According to HSE06, the (010) facet of Cd2 Cs2 Po2 S1 [C2/m] (11.8-Å-thick slab) has an ionization potential of 4.94 eV.
At the r²SCAN level, the (100) facet of Au1 Na3 O2 [P4_2/mnm] (9.7-Å-thick slab) shows an ionization potential of 3.64 eV.
According to r²SCAN, the (010) facet of O5 Ti1 V2 [Cmcm] (9.6-Å-thick slab) has an ionization potential of 4.51 eV.
According to optB86b-vdW, a 2D slab of I2 Mg1 [R-3m] (2-layer-thick film) has an ionization potential of 6.54 eV.
At the PBEsol level, the (010) facet of Au1 Sb3 Sn4 [Pmn2_1] (8.0-Å-thick slab) shows an ionization potential of 4.58 eV.
According to HLE16, the (11-20) facet of As2 K3 Na2 Rb1 [P3m1] (10.6-Å-thick slab) has an ionization potential of 2.77 eV.
At the r²SCAN level, the (100) facet of ordered Si0.5Ge0.5 [Pmma] (7.8-Å-thick slab passivated with hydrogen) shows an ionization potential of 4.67 eV.
At the r²SCAN level, the (11-20) facet of Pb1 Po2 Sn1 [R-3m] (4.6-Å-thick slab) shows an ionization potential of 4.45 eV.
At the r²SCAN level, a sheet of Sc2Sb2STe5 (remark: doubtful) shows an ionization potential of 5.34 eV.
At the PBEsol level, the (11-20) facet of I1 Mg1 O6 Tl1 [P312] (10.4-Å-thick slab) shows an ionization potential of 7.38 eV.
At the PBEsol level, the (101) facet of At6 Rb2 Te1 [I4/m] (13.5-Å-thick slab) shows an ionization potential of 5.38 eV.
At the r2SCAN+SOC level, the (10-10) facet of F1 N1 Th1 [R-3m] (5.7-Å-thick slab) shows an ionization potential of 3.79 eV.